First-principles data

- a-SiO2 (4.1 OH/nm²), reaction O-H* + MoO2Cl2 → O-MoO2Cl* + HCl at a full inhibitor layer of CF3COOH (bound by CF3COOH + OH* → C2O2F3* + H2O; 3.4 per nm²), 1.45 nm² supercell, gas pressure 10 Pa: transition-state theory on optB88-vdW//r2SCAN+rVV10 (remark: not checked against measurements; one patch of a glass that a learned potential made; the slab has a lower form; with estimated vibrations) log10 of the net rate per site in s⁻¹, ignoring competing reactions (250 °C) -9.4, log10 of the net rate per site in s⁻¹, ignoring competing reactions (400 °C) -7.6, log10 of the net rate per site in s⁻¹, ignoring competing reactions (550 °C) -6.3